SiO2 on Si(001) (model 3), Si atom (bonded to 3 Si at 2.35 to 2.39 Å; 3.7 Å from the defect's centre; 8.9 Å into the Si from the interface) at a Si vacancy (charge -2; 8.8 Å into the Si from the interface) in a stack
functional: r²SCAN ΔSCF on HSE06 geometries
remark: atoms' shifts narrowly missed their lab check; one small model of the interface; the carrier is trapped on other atoms nearby; the frozen core made Si's shifts 12% too large in test molecules; not converged with the cell's size
core-level Si 2p binding-energy shift (relative to the same atom without the defect): -1.35 eV

SiO2 on the polar faces of 4H-SiC (model 3), Si atom (bonded to 4 C at 1.85 to 1.90 Å; 1.8 Å from the defect's centre; 1.3 Å into the 4H-SiC from the interface at the C face (000-1) of 4H-SiC) at a C dangling bond (backed by three Si) (charge 0; spin moment 1 μB; 0.9 Å into the 4H-SiC from the interface at the C face (000-1) of 4H-SiC) in a stack
functional: HSE06 ΔSCF
remark: atoms' shifts narrowly missed their lab check; one small model of the interface; the mean of any spin-split line; the frozen core made Si's shifts 12% too large in test molecules
core-level Si 2p binding-energy shift (relative to the mean line inside the 4H-SiC without the defect): 0.15 eV